First-principles data

gas-phase reaction GaHBr2 → GaHBr + Br
functional: PBE0-D3(BJ)
d(Ga-Br) to the leaving ligand in the reactant: 2.264 Å
total Wiberg-Mayer bond order to the dissociating ligand: 1.07
compliance-based force constant of the bond that breaks: 211 N/m
Bader charge of the leaving ligand in the reactant: -0.51 e
electronic dissociation energy to unrelaxed fragments: 381 kJ mol⁻¹